| formula | symmetry | case | functional | remark | result |
|---|---|---|---|---|---|
| thermal Ru ALD on Ru(0001) (RuCl₄/purge/AlH₃(N(CH₃)₃)/purge) | - | doses: 10 Pa for 2 s then 100 Pa for 10 s, with 5 s purges | a mean-field microkinetic model on r²SCAN+rVV10//rev-vdW-DF2 (worse than guessing on published processes) | this model missed its lab check; the precursor may be bound too weakly, as this method favours another spin; saturation is unsure, as dense layers rebuild the surface; unlimited, CVD-like growth from an endless supply of gas, off the film's composition, with solid C favoured; the co-reactant alone keeps depositing its own metal; the outcome rests on a by-product's vapour pressure, which is very unsure | net Ru GPC at 400 °C 5.9 atoms/nm² |
| bilayer of a-SiO₂ on top of a-InGaZnO₄ | - | In atom (bonded to 5 O at 1.98 to 2.24 Å; 0.2 Å into the amorphous SiO2 from the interface) in a stack | DFT-HSE06 | one small model of the interface | In IAO charge (ground state) 1.30 e |
| gas-phase dissociative electron attachment e⁻ + Zr(NCO)(OMe)3 → Zr(OMe)3⁻ + NCO | - | - | B2GP-PLYP-D3(BJ)//ωB97X-D3(BJ) | not checked against measurements | thermodynamic energy threshold E_thr at 0 K 5.11 eV |
| GaInO₄Zn | P2/m, monoclinic | Gaᵢ, Ga and Zn ordered in rows, charge +2, spin 1/2, about Cs symmetry, nucleus: Ga with 4 O at 1.86 to 1.93 Å and 1 In at 2.47 Å, part of the defect, 2.47 Å from the atom with the most spin | r²SCAN on HSE06 geometries | this charge is never the stable one | ⁶⁹Ga quadrupole coupling constant -18.8 MHz; spin density integrated over the atom's Voronoi cell 0.144 electrons |